DFT results

At the PBEsol level, the band of the antisymmetric C-H stretch of CH3 bonded to N (the lower in wavenumber of 2 such; 2 modes per cell) at the reacting site after the step Si-H* + Mo(NtBu)2(NMe2)2 → Si-Mo(NtBu)2(NMe2)* + HNMe2 on (2×1)-reconstructed Si(100) surface with each dimer atom capped by a single H (1.2 nm² per periodic cell) (remark: the product may have lower forms) shows a mean harmonic wavenumber weighted by IR intensity of 2943 cm⁻¹.
At the r2SCAN level, Ir on C's site in C in Fd-3m (charge -1) shows an Ir off-site displacement Δr of 0.25 Å.
According to transition-state theory on RPBE with PBEsol's prefactor, a single W adatom on two layers of pseudomorphic Ti on Ta(110) (remark: not checked against measurements; the added element's arrangement is assumed) has a hop frequency per pathway in the easiest direction at 25 °C of 1.1e+08 s⁻¹, a hop frequency per pathway in the easiest direction at 100 °C of 8.8e+08 s⁻¹, a hop frequency per pathway in the easiest direction at 250 °C of 9.8e+09 s⁻¹ and a hop frequency per pathway in the easiest direction at 400 °C of 3.8e+10 s⁻¹.
At the DD-r²SCAN level, S_O in B4 zinc monoxide (most favourable atomic arrangement for each defect charge) (remark: not checked against measurements) shows a lowest eigenvalue of the elastic dipole tensor in charge state 0 (positive for lattice expansion) of 11.7 eV, a second-largest principal component of the elastic dipole tensor for charge state 0 (positive if the defect expands the lattice) of 11.7 eV and an elastic dipole tensor, max. principal value (q = 0, > 0 for expansion) of 12.1 eV.
At the harmonic transition-state theory on optB88-vdW//rev-vdW-DF2 level, the reaction Ta((CH3)3CN)(N(CH3)2)3(NH2)* → Ta((CH3)3CN)(N(CH3)2)2(NH2)* + N(CH3)2* on N-terminated ε-TaN(10-11) (remark: the same calculation in rev-vdW-DF2 missed its lab check on barriers) shows a log10 of the reverse rate coefficient in s⁻¹ per surface site at 300 °C, for unit coverages of the reacting species of -10.7.
According to PBE0-D3(BJ)/SMD//B3LYP-D4 with no outer waters, the aqueous equilibrium [Hf(OH)4(H2O)2] + C4H7NO4 ⇌ [Hf(C4H6NO4)(OH)3(H2O)2] + H2O (ligand, in any protonation state: L-aspartate) (remark: not checked against measurements, and ωB97M-V/SMD's mean absolute error on binding constants is 9.3 log units) has a logarithm of the equilibrium constant (log_10 K) at 25 °C of 7.9.
According to r²SCAN+rVV10, a w-Al0.67Sc0.33N(0001) capacitor (W(110) electrodes, shorted, V = 0) (8 cation planes thick, ordered alloy with zigzag chains of the rarer cation, bcc W strained to fit the film, abrupt single-domain model, with 1/3 N removed for each outermost cation at its top interface, polarized toward the top interface, planes counted from the interface that the polarization points away from) (remark: not checked against measurements) has a layer-resolved out-of-plane cation–anion polar shift (cation layer 1) of 0.54 Å, a layer-resolved out-of-plane cation–anion polar shift (cation layer 2) of 0.51 Å, a layer-resolved out-of-plane cation–anion polar shift (cation layer 3) of 0.51 Å, a layer-resolved out-of-plane cation–anion polar shift (cation layer 4) of 0.51 Å, a layer-resolved out-of-plane cation–anion polar shift (cation layer 5) of 0.51 Å and a layer-resolved out-of-plane cation–anion polar shift (cation layer 6) of 0.51 Å.
At the PBEsol on rescaled r²SCAN geometries level, a free-standing 1.18 nm thick (111) film of Mo in Im-3m (13 atomic layers, with 5.8 F atoms/nm² adsorbed in an ordered layer on the top face, 300 K, current along [1-21]) (remark: not checked against measurements) shows a conductance per unit width in the ballistic limit of 7.03 G₀/nm, a G_ballistic/A of 0.464 ×10¹⁵ S/m², a ballistic conductance per unit area relative to bulk of 0.363, a bulk-normalized conductivity (CRTA, same τ as bulk) of 0.124 and a fraction of the adsorbate-free film's ballistic conductance along the same lattice direction of 0.887.
According to ωB97M-V/C-PCM//B3LYP-D4, the aqueous cleavage of the Ta-O bond of TaO(OH)2-OTaO(OH)2 (a cluster model of Ta2O5) by F⁻ (6 further explicit waters, etchant at 1 mol/L, a path on which the metal first binds the new group) (remark: this method missed its lab check; includes the metal's uptake of water; the metal may hold too few waters; forms with a further bridge, which can be much lower, were left out) has a product-complex free energy at 25 °C, referenced to the free reactants of -163.5 kJ mol⁻¹.
At the r2SCAN level, a near-interface V_Al in a pseudomorphic Al0.5Ga0.5N/GaN(0001) heterostructure (4.1 Å into the Al0.5Ga0.5N from interface 1, the Ga face, (0001), of GaN against Al0.5Ga0.5N, at a site bonded to 4 N, Fermi level at the VBM of GaN, against fcc Al) (remark: one site in one model; the defect moves or rebonds away from this site; not checked against measurements) shows a formation energy (q = +2) of 9.49 eV.
According to PBEsol, Ga/Lu co-substituted AlN in the layered hexagonal phase, kept flat, with cation-site fractions of 12.5% and 12.5%, respectively (fully relaxed, single Al36Ga6Lu6N48 SQS) (remark: not checked against measurements) has a total energy relative to the wurtzite structure of 193.3 meV per formula unit.
At the TASK on r²SCAN geometries level, diamond (Fd-3m) with B on 3.12% of the C sites (5.5×10²¹ cm⁻³) (periodic array of neutral dopants, at the undoped r2SCAN lattice, no spin-orbit coupling) (remark: not checked against measurements) shows a no. of itinerant holes per dopant atom of 1.